crystal; case; method; remark; adsorbate-induced vacuum level shift relative to the adsorbate-free surface [eV]
dehydrated a-SiO2 surface carrying free OH groups (1.4 per nm²) alongside strained, exposed Si atoms; reacted SiF4 (split into F3Si (on O) and F (on Si)), surface coverage 0.69 nm⁻²; r²SCAN on r²SCAN+rVV10 geometries; "one small patch, and a learned potential made the glass; the surface is metastable, as it has a lower form; other products may be lower"; 0.14
hydroxylated monoclinic HfO2(-111), with 2.3 terminal OH and 2.3 bridging OH per nm²; intact adsorbed SiH3(NiPr2), coverage 0.76 per nm²; r²SCAN on r²SCAN+rVV10 geometries; -; -0.29
hydroxylated α-Al2O3(0001), with 15.3 bridging OH per nm²; intact adsorbed HfCl4, coverage 0.73 per nm²; r²SCAN on r²SCAN+rVV10 geometries; -; 2.01
silicon (100) surface (2×1) whose dimers each carry one hydrogen atom and one NH2 group, with all the groups on the same side of the row; reacted acetic acid (inserted into a surface Si-Si bond), surface coverage 0.85 nm⁻²; r²SCAN on r²SCAN+rVV10 geometries; other products may be lower; -0.20